Simulation summary

When gaseous GaAsC12H28 in the saturated vapor over solid Ga2(C8H18As)2(Et)4 (C8H18As has SMILES CC(C)(C)[As-]C(C)(C)C) (molecular crystal, space group P2/c, 2 formula units per primitive cell, hypothetical packing copied from the In analogue) is calculated with r²SCAN+rVV10//rev-vdW-DF2 (remark: the same calculation in rev-vdW-DF2 missed its lab check on differences between like compounds; melting and decomposition are ignored), the molar fraction at a saturation vapour pressure of 1 Torr is 0.22.
When gaseous Nb2I10 in the saturated vapor over solid Nb2I10 (molecular crystal, space group P-1, 1 formula unit per primitive cell) is calculated with PBE0-D4//rev-vdW-DF2 (remark: the same calculation in rev-vdW-DF2 missed its lab check on differences between like compounds; melting and decomposition are ignored; the crystal's vibrations may need more k-points), the molar fraction at a saturation vapour pressure of 1 Torr is 1.6e-06.
When gaseous MoCl5 in the saturated vapor over solid Mo2Cl10 (molecular crystal, space group P-1, 1 formula unit per primitive cell) is calculated with r²SCAN+rVV10//rev-vdW-DF2 (remark: the same calculation in rev-vdW-DF2 missed its lab check on differences between like compounds; melting and decomposition are ignored; the crystal has an imaginary mode; the crystal's vibrations may need more k-points; the crystal's electronic state is unsure), the molar fraction at a saturation vapour pressure of 1 Torr is 1.
We ran r²SCAN+rVV10//rev-vdW-DF2 on gaseous InC8H18NO in the saturated vapor over solid In2(C6H12NO)2(Me)4 (C6H12NO has SMILES CC([O-])=NC(C)(C)C) (molecular crystal, space group P-1, hypothetical packing copied from the Al analogue) (remark: the same calculation in rev-vdW-DF2 missed its lab check on differences between like compounds; melting and decomposition are ignored) and found that its molar fraction at a saturation vapour pressure of 1 Torr is 0.50.
We ran r²SCAN-D4//rev-vdW-DF2 on gaseous Ti2(C6H15NSi)2(NMe2)4 in the saturated vapor over solid Ti2(C6H15NSi)2(NMe2)4 (C6H15NSi has SMILES CC[Si]([N-2])(CC)CC) (molecular crystal, space group P21/c, 2 formula units per primitive cell) (remark: the same calculation in rev-vdW-DF2 missed its lab check on differences between like compounds; melting and decomposition are ignored; this method overstates metal-organics' vapor pressures, on average over tenfold) and found that its molar fraction at a saturation vapour pressure of 1 Torr is 1.
When gaseous Zn2(C8H18NO)2(Et)2 in the saturated vapor over solid Zn2(C8H18NO)2(Et)2 (C8H18NO has SMILES CC(CN(C)C)C(C)(C)[O-]) (molecular crystal, space group P21/c, 2 formula units per primitive cell) is calculated with PBE0-D4//rev-vdW-DF2 (remark: the same calculation in rev-vdW-DF2 missed its lab check on differences between like compounds; melting and decomposition are ignored; this method overstates metal-organics' vapor pressures, on average over tenfold), the molar fraction at a saturation vapour pressure of 1 Torr is 1.
When gaseous Ta4F20 in the saturated vapor over solid Ta4F20 (molecular crystal, space group C2/m, 1 formula unit per primitive cell) is calculated with r²SCAN+rVV10//rev-vdW-DF2 (remark: the same calculation in rev-vdW-DF2 missed its lab check on differences between like compounds; melting and decomposition are ignored; a very soft mode may overstate the entropy and pressure), the molar fraction at a saturation vapour pressure of 1 Torr is 0.55.
We ran rev-vdW-DF2 on gaseous Ga2(NEt2)2(tBu)2Cl2 in the saturated vapor over solid Ga2(NEt2)2(tBu)2Cl2 (molecular crystal, space group P-1, 1 formula unit per primitive cell) (remark: this method missed its lab check on differences between like compounds; melting and decomposition are ignored; this method overstates metal-organics' vapor pressures, on average over tenfold; a very soft mode may overstate the entropy and pressure; this functional's sublimation energies depend on the pseudopotentials) and found that its molar fraction at a saturation vapour pressure of 1 Torr is 0.98.
We ran r²SCAN+rVV10//rev-vdW-DF2 on gaseous Ga2(C5H10N)2H4 in the saturated vapor over solid Ga2(C5H10N)2H4 (C5H10N has SMILES C1CC[N-]CC1) (molecular crystal, space group P21/c, 2 formula units per primitive cell) (remark: the same calculation in rev-vdW-DF2 missed its lab check on differences between like compounds; melting and decomposition are ignored) and found that its molar fraction at a saturation vapour pressure of 1 Torr is 1.
When gaseous MoC4F6O4 in the saturated vapor over solid Mo2(O2CCF3)4 (molecular crystal, space group P-1, 1 formula unit per primitive cell) is calculated with rev-vdW-DF2 (remark: this method missed its lab check on differences between like compounds; melting and decomposition are ignored; this method overstates metal-organics' vapor pressures, on average over tenfold; a very soft mode may overstate the entropy and pressure; this functional's sublimation energies depend on the pseudopotentials), the molar fraction at a saturation vapour pressure of 1 Torr is 1.9e-41.
We ran rev-vdW-DF2 on gaseous CuC5F6HN2 in the saturated vapor over solid Cu3(C5HF6N2)3 (C5HF6N2 has SMILES FC(F)(F)c1cc(C(F)(F)F)[n-]n1) (molecular crystal, space group P-1, 2 formula units per primitive cell) (remark: this method missed its lab check on differences between like compounds; melting and decomposition are ignored; this method overstates metal-organics' vapor pressures, on average over tenfold; a very soft mode may overstate the entropy and pressure; this functional's sublimation energies depend on the pseudopotentials) and found that its molar fraction at a saturation vapour pressure of 1 Torr is 9.3e-21.
We ran r²SCAN+rVV10//rev-vdW-DF2 on gaseous GaC5Cl2H11O2 in the saturated vapor over solid Ga2(mmp)2Cl4 (molecular crystal, space group P21/c, 2 formula units per primitive cell) (remark: the same calculation in rev-vdW-DF2 missed its lab check on differences between like compounds; melting and decomposition are ignored) and found that its molar fraction at a saturation vapour pressure of 1 Torr is 0.0073.
We ran r²SCAN-D4//rev-vdW-DF2 on gaseous Zn2(S2CNEt2)2(Et)2 in the saturated vapor over solid Zn2(S2CNEt2)2(Et)2 (molecular crystal, space group P21/c, 2 formula units per primitive cell) (remark: the same calculation in rev-vdW-DF2 missed its lab check on differences between like compounds; melting and decomposition are ignored; this method overstates metal-organics' vapor pressures, on average over tenfold) and found that its molar fraction at a saturation vapour pressure of 1 Torr is 0.00056.
We ran PBE0-D4//rev-vdW-DF2 on gaseous ZnCl2 in the saturated vapor over solid ZnCl2 (framework structure, space group P21/c, 12 formula units per primitive cell) (remark: the same calculation in rev-vdW-DF2 missed its lab check on differences between like compounds; melting and decomposition are ignored) and found that its molar fraction at a saturation vapour pressure of 1 Torr is 0.99.
When gaseous ZrC17H34O6 in the saturated vapor over solid Zr2(C8H13O3)2(OiPr)6 (C8H13O3 has SMILES CC([O-])=CC(=O)OC(C)(C)C) (molecular crystal, space group P-1, 2 formula units per primitive cell) is calculated with rev-vdW-DF2 (remark: this method missed its lab check on differences between like compounds; melting and decomposition are ignored; this method overstates metal-organics' vapor pressures, on average over tenfold; a very soft mode may overstate the entropy and pressure; this functional's sublimation energies depend on the pseudopotentials), the molar fraction at a saturation vapour pressure of 1 Torr is 0.76.
We ran PBE0-D4//rev-vdW-DF2 on gaseous Cu2(C10H19N2)2 in the saturated vapor over solid Cu2(C10H19N2)2 (C10H19N2 has SMILES CC(C)(C)N=C1CCC(C)(C)[N-]1) (molecular crystal, space group P21/c, 2 formula units per primitive cell) (remark: the same calculation in rev-vdW-DF2 missed its lab check on differences between like compounds; melting and decomposition are ignored; this method overstates metal-organics' vapor pressures, on average over tenfold; a very soft mode may overstate the entropy and pressure) and found that its molar fraction at a saturation vapour pressure of 1 Torr is 1.
When gaseous Cu2(C10H21N2)2 in the saturated vapor over solid Cu2(C10H21N2)2 (C10H21N2 has SMILES CCC(C)N=C(C)[N-]C(C)CC) (molecular crystal, space group C2/c, 2 formula units per primitive cell, an ordered model of a disordered crystal) is calculated with rev-vdW-DF2 (remark: this method missed its lab check on differences between like compounds; melting and decomposition are ignored; this method overstates metal-organics' vapor pressures, on average over tenfold; the crystal's structure is less sure, from a coarse mesh; a very soft mode may overstate the entropy and pressure; this functional's sublimation energies depend on the pseudopotentials), the molar fraction at a saturation vapour pressure of 1 Torr is 1.
When gaseous Ga2(NHtBu)2Cl4 in the saturated vapor over solid Ga2(NHtBu)2Cl4 (molecular crystal, space group P21/c, 2 formula units per primitive cell) is calculated with r²SCAN+rVV10//rev-vdW-DF2 (remark: the same calculation in rev-vdW-DF2 missed its lab check on differences between like compounds; melting and decomposition are ignored; a very soft mode may overstate the entropy and pressure), the molar fraction at a saturation vapour pressure of 1 Torr is 1.
We ran r²SCAN+rVV10//rev-vdW-DF2 on gaseous Al2Br6 in the saturated vapor over solid Al2Br6 (molecular crystal, space group P21/c, 2 formula units per primitive cell) (remark: the same calculation in rev-vdW-DF2 missed its lab check on differences between like compounds; melting and decomposition are ignored; a very soft mode may overstate the entropy and pressure) and found that its molar fraction at a saturation vapour pressure of 1 Torr is 1.
When gaseous CoC4O4 in the saturated vapor over solid Co2(CO)8 (molecular crystal, space group P21/m, 4 formula units per primitive cell) is calculated with r²SCAN+rVV10//rev-vdW-DF2 (remark: the same calculation in rev-vdW-DF2 missed its lab check on differences between like compounds; melting and decomposition are ignored), the molar fraction at a saturation vapour pressure of 1 Torr is 1.8e-06.
When gaseous W2Cl8O2 in the saturated vapor over solid WOCl4 (chain structure, space group I4, 1 formula unit per primitive cell) is calculated with rev-vdW-DF2 (remark: this method missed its lab check on differences between like compounds; melting and decomposition are ignored; this functional's sublimation energies depend on the pseudopotentials), the molar fraction at a saturation vapour pressure of 1 Torr is 7e-06.
We ran r²SCAN+rVV10//rev-vdW-DF2 on gaseous RhF5 in the saturated vapor over solid Rh4F20 (molecular crystal, space group P21/c, 2 formula units per primitive cell) (remark: the same calculation in rev-vdW-DF2 missed its lab check on differences between like compounds; melting and decomposition are ignored; the crystal's vibrations may need more k-points; a free molecule has an imaginary mode; a free molecule's electronic state is unsure) and found that its molar fraction at a saturation vapour pressure of 1 Torr is 3.7e-05.
When gaseous ZnC10H15 in the saturated vapor over solid Zn2(C5Me5)2 (molecular crystal, space group P-1, 2 formula units per primitive cell) is calculated with r²SCAN-D4//rev-vdW-DF2 (remark: the same calculation in rev-vdW-DF2 missed its lab check on differences between like compounds; melting and decomposition are ignored; this method overstates metal-organics' vapor pressures, on average over tenfold; a very soft mode may overstate the entropy and pressure), the molar fraction at a saturation vapour pressure of 1 Torr is 3.3e-14.
When gaseous Mo2F8O2 in the saturated vapor over solid MoOF4 (chain structure, space group P21/c, 8 formula units per primitive cell) is calculated with r²SCAN-D4//rev-vdW-DF2 (remark: the same calculation in rev-vdW-DF2 missed its lab check on differences between like compounds; melting and decomposition are ignored), the molar fraction at a saturation vapour pressure of 1 Torr is 0.041.